Formula, System, Theory, Remark, Result
gaseous CH2=CMeCOOMe⁺, "doublet, cation of: methyl methacrylate", ωB97X-D3(BJ), -, shortest C–H bond length 1.094 Å; length of the longest C–H bond 1.106 Å; shortest C–O bond length 1.219 Å; length of the longest C–O bond 1.468 Å; shortest C–C bond length 1.387 Å; bond length r_max(C–C) 1.496 Å
gaseous Htriaz, "name: 1,3-diisopropyltriazene", ωB97X-D3(BJ), -, shortest C–H bond length 1.100 Å; length of the longest C–H bond 1.105 Å; bonded C–C distance 1.527 Å; shortest C–N bond length 1.462 Å; length of the longest C–N bond 1.471 Å; shortest N–N bond length 1.239 Å
gaseous tBuOH⁺, "doublet, cation of: tert-butanol", ωB97X-D3(BJ), -, shortest C–H bond length 1.095 Å; length of the longest C–H bond 1.104 Å; shortest C–C bond length 1.513 Å; bond length r_max(C–C) 1.803 Å; C–O bond length 1.344 Å; O–H bond length 0.977 Å
gaseous Hmmp, name: 1-methoxy-2-methyl-2-propanol, ωB97X-D3(BJ), -, shortest C–H bond length 1.099 Å; length of the longest C–H bond 1.108 Å; shortest C–O bond length 1.410 Å; length of the longest C–O bond 1.430 Å; shortest C–C bond length 1.525 Å; bond length r_max(C–C) 1.532 Å
gaseous n-C4H10⁺, "doublet, cation of: butane", ωB97X-D3(BJ), -, shortest C–H bond length 1.099 Å; length of the longest C–H bond 1.117 Å; shortest C–C bond length 1.474 Å; bond length r_max(C–C) 1.897 Å
gaseous NMe3⁺, "doublet, cation of: trimethylamine", ωB97X-D3(BJ), -, shortest C–H bond length 1.096 Å; length of the longest C–H bond 1.104 Å; C–N bond length 1.445 Å
gaseous HNEt2⁺, "doublet, cation of: diethylamine", ωB97X-D3(BJ), -, shortest C–H bond length 1.099 Å; length of the longest C–H bond 1.113 Å; bonded C–C distance 1.521 Å; C–N bond length 1.440 Å; N–H bond length 1.022 Å
gaseous OtBu⁻, "singlet, anion of: tert-butoxyl radical", ωB97X-D3(BJ), -, shortest C–H bond length 1.104 Å; length of the longest C–H bond 1.110 Å; bonded C–C distance 1.561 Å; C–O bond length 1.351 Å
gaseous Me2C=CH2⁺, "doublet, cation of: isobutene", ωB97X-D3(BJ), -, shortest C–H bond length 1.085 Å; length of the longest C–H bond 1.106 Å; shortest C–C bond length 1.418 Å; bond length r_max(C–C) 1.468 Å
gaseous CMe4⁺, "doublet, cation of: neopentane", ωB97X-D3(BJ), -, shortest C–H bond length 1.095 Å; length of the longest C–H bond 1.109 Å; shortest C–C bond length 1.497 Å; bond length r_max(C–C) 2.004 Å
gaseous NHEt⁻, "singlet, anion of: ethylaminyl radical", ωB97X-D3(BJ), -, shortest C–H bond length 1.096 Å; length of the longest C–H bond 1.126 Å; d(C–C) 1.533 Å; C–N bond length 1.430 Å; N–H bond length 1.022 Å
gaseous allyl⁻, "singlet, anion of: allyl radical", ωB97X-D3(BJ), -, shortest C–H bond length 1.086 Å; length of the longest C–H bond 1.097 Å; bonded C–C distance 1.390 Å
gaseous Si2H5(NiPr2), name: (diisopropylamino)disilane, ωB97X-D3(BJ), -, shortest C–H bond length 1.100 Å; length of the longest C–H bond 1.106 Å; bonded C–C distance 1.533 Å; C–N bond length 1.468 Å; Si–N bond length 1.719 Å; shortest Si–H bond length 1.487 Å
gaseous C2H5I⁺, "doublet, cation of: iodoethane", ωB97X-D3(BJ), -, shortest C–H bond length 1.090 Å; length of the longest C–H bond 1.095 Å; d(C–C) 1.507 Å; C–I bond length 2.156 Å
gaseous CH3CO⁻, "singlet, anion of: acetyl radical", ωB97X-D3(BJ), -, shortest C–H bond length 1.098 Å; length of the longest C–H bond 1.106 Å; d(C–C) 1.578 Å; C–O bond length 1.233 Å
gaseous i-C4H10⁺, "doublet, cation of: isobutane", ωB97X-D3(BJ), -, shortest C–H bond length 1.095 Å; length of the longest C–H bond 1.113 Å; shortest C–C bond length 1.484 Å; bond length r_max(C–C) 1.902 Å
gaseous iPrNH2⁺, "doublet, cation of: isopropylamine", ωB97X-D3(BJ), -, shortest C–H bond length 1.098 Å; length of the longest C–H bond 1.131 Å; bonded C–C distance 1.530 Å; C–N bond length 1.420 Å; N–H bond length 1.021 Å
gaseous iPrNH2, name: isopropylamine, ωB97X-D3(BJ), -, shortest C–H bond length 1.102 Å; length of the longest C–H bond 1.111 Å; bonded C–C distance 1.526 Å; C–N bond length 1.469 Å; N–H bond length 1.014 Å
gaseous NMe2Pr, "name: N,N-dimethylpropylamine", ωB97X-D3(BJ), -, shortest C–H bond length 1.100 Å; length of the longest C–H bond 1.115 Å; bonded C–C distance 1.529 Å; shortest C–N bond length 1.452 Å; length of the longest C–N bond 1.459 Å
gaseous OEt⁻, "singlet, anion of: ethoxyl radical", ωB97X-D3(BJ), -, shortest C–H bond length 1.097 Å; length of the longest C–H bond 1.134 Å; d(C–C) 1.554 Å; C–O bond length 1.337 Å
gaseous (SiMe2O)3⁺, "doublet, cation of: hexamethylcyclotrisiloxane", ωB97X-D3(BJ), -, shortest C–H bond length 1.096 Å; length of the longest C–H bond 1.104 Å; shortest Si–C bond length 1.834 Å; length of the longest Si–C bond 2.183 Å; shortest Si–O bond length 1.591 Å; length of the longest Si–O bond 1.710 Å
gaseous CH2NHMe⁻, "singlet, anion of: methylaminomethyl radical", ωB97X-D3(BJ), more diffuse functions might bind the anion more; the ion is at best metastable, shortest C–H bond length 1.098 Å; length of the longest C–H bond 1.110 Å; shortest C–N bond length 1.446 Å; length of the longest C–N bond 1.511 Å; N–H bond length 1.013 Å
gaseous Me-amd⁻, "singlet, anion of: the neutral radical of the N,N'-dimethylacetamidinato ligand", ωB97X-D3(BJ), -, shortest C–H bond length 1.099 Å; length of the longest C–H bond 1.117 Å; shortest C–N bond length 1.331 Å; length of the longest C–N bond 1.441 Å; bonded C–C distance 1.529 Å
gaseous CpH, name: cyclopentadiene, ωB97X-D3(BJ), -, shortest C–H bond length 1.082 Å; length of the longest C–H bond 1.097 Å; shortest C–C bond length 1.340 Å; bond length r_max(C–C) 1.502 Å